Simulation summary

r²SCAN-D4/SMD//B3LYP-D4 run on aqueous oxidation of the Si-Si bond of SiH(GeH3)(SiH3)-SiH3 (a cluster model of SiGe) by HO2⁻, multistep oxidation in 1 M etchant with 3 extra explicit solvent waters (remark: this method missed its lab check) finished: ΔG(separated reactants → reactant complex) at 25 °C = 27.7 kJ/mol, ΔG(INT) vs. separated reactants (bond intact, 25 °C) = 14.5 kJ/mol, relative Gibbs energy of TS2 at 25 °C (forming Si–O, breaking Si–Si and O–O, separated reactants = 0) = 22.0 kJ/mol, ΔG_PC relative to isolated reactants (T = 25 °C) = -474.1 kJ/mol
r²SCAN with HSE06 band edges run on α-quartz silica (P3₂21), Cr interstitial (Crᵢ) (remark: a lower state may be missing; an unsure finite-size correction) finished: zero-phonon line for electron capture in charge state +2 = 4.01 eV, Franck–Condon relaxation energy on electron trapping by the +2 charge state = 1.25 eV, mean energy of the phonons coupled to electron capture by a center of charge +2 = 71 meV, lower bound on the Huang–Rhys factor S for electron capture in charge state +2 = 17.4, classical barrier for electron capture by multiphonon emission at a center of charge +2 = 1.53 eV, full width at half maximum of the emission band at 300 K for electron capture at charge +2 = 0.75 eV
r²SCAN+rVV10//rev-vdW-DF2 run on CH3Cl adsorbed on Si-terminated C54-TiSi2(111) (remark: the same calculation in rev-vdW-DF2 missed its lab check on binding energies) finished: G_ads (harmonic), 10 Pa, 200 °C = 0.75 eV, G_ads (harmonic), 10 Pa, 300 °C = 0.97 eV, G_ads (harmonic), 10 Pa, 400 °C = 1.18 eV
transition-state theory on r²SCAN+rVV10 with PBEsol's prefactor run on a single Mo adatom on two layers of pseudomorphic Ir on Rh(111) (remark: not checked against measurements; the program warned about an electronic state; the slab's magnetism may be an artefact; the added element's arrangement is assumed) finished: k_hop per path along the easiest direction (T = 25 °C) = 1600 s⁻¹, k_hop per path along the easiest direction (T = 100 °C) = 120000 s⁻¹, k_hop per path along the easiest direction (T = 250 °C) = 1.7e+07 s⁻¹, k_hop per path along the easiest direction (T = 400 °C) = 2.6e+08 s⁻¹
r²SCAN+rVV10 run on polar o-phase HfO₂ (Pca2_1) doped with Sc on 6.25% of cation sites, with 1.56% of the O sites vacant for charge compensation and a further 1.56% vacant uncompensated, unstressed, disorder represented by a single Hf₃₀Sc₂O₆₂ quasirandom cell finished: average Born effective charge of Sc = 3.97 e, average Born effective charge of Hf = 5.13 e, average Born effective charge of O = -2.61 e
PBE0-D3(BJ)/SMD//B3LYP-D4 with no outer waters run on aqueous half-reaction [RuO2F3(H2O)]⁻ + 2 H⁺ + 2 e⁻ ⇌ [RuF3(OH)2(H2O)]⁻ (remark: the same calculation in ωB97M-V/SMD missed its lab check; the method's mean absolute error on like measurements is 0.38 V) finished: standard redox potential (vs. SHE) = 1.24 V
ωB97X-D3(BJ) run on gaseous SiH3(SMe)⁺, doublet, cation of: (methanethiolato)silane finished: zero-point vibrational energy (ZPVE) = 1.719 eV
ωB97M-V//PBE0-D3(BJ) run on gas-phase reaction Sn(tBu)(NMe2)3 + HF → Sn(tBu)F(NMe2)2 + HNMe2 (remark: not checked against measurements; the reactants first form a complex; the barrier from the reactants' complex may be much higher) finished: one-step barrier height in enthalpy at 298 K with respect to the free reactants = -62.5 kJ/mol, Gibbs free energy of activation at 298 K and 1 bar (one step, relative to separated reactants) = -16 kJ/mol, Gibbs free energy of activation at 500 K and 1 bar (one step, relative to separated reactants) = 15 kJ/mol, Gibbs free energy of activation at 700 K and 1 bar (one step, relative to separated reactants) = 47 kJ/mol